Computed values

Calculations on Mo2Ga2C (P63/mmc) (+1.6% uniaxial strain along [0001], other dimensions held) with PBEsol yield an electronic density of states near the Fermi level (within about 0.2 eV) of 0.398 states/eV per atom, a strain energy per atom of 4.056 meV per atom and a uniaxial stress (+ tensile, − compressive) of 5.592 GPa.
Calculations on fluorite-type PtAl2 (Fm-3m) (+2% uniaxial strain along [111], other dimensions held) with WC yield an electronic density of states near the Fermi level (within about 0.2 eV) of 0.397 states/eV per atom and a mean Fermi speed of 9.894 10⁵ m/s.
With HSE06, we obtain for Ca3LaSe4 (Cmmm) an electronic density of states near the Fermi level (within about 0.2 eV) of 0.230 states/eV per atom.
Calculations on Au (Im-3m) with r2SCAN yield an electronic density of states near the Fermi level (within about 0.2 eV) of 0.270 states/eV per atom and a mean Fermi speed of 14.65 10⁵ m/s.
With TM, we obtain for Au3FeTi4 (P4/mmm) (-0.75% biaxial strain in the (110) plane) an electronic density of states near the Fermi level (within about 0.2 eV) of 1.118 states/eV per atom.
With MS2, we obtain for C2Nb2SiTa2 (R3m) an electronic density of states near the Fermi level (within about 0.2 eV) of 0.608 states/eV per atom.
With PBEsol, we obtain for CuO2Zn (P3m1) an electronic density of states near the Fermi level (within about 0.2 eV) of 0.685 states/eV per atom and a mean Fermi speed of 2.147 10⁵ m/s.
Calculations on BaRh2S6 (P-31m) with BLYP yield an electronic density of states near the Fermi level (within about 0.2 eV) of 0.497 states/eV per atom.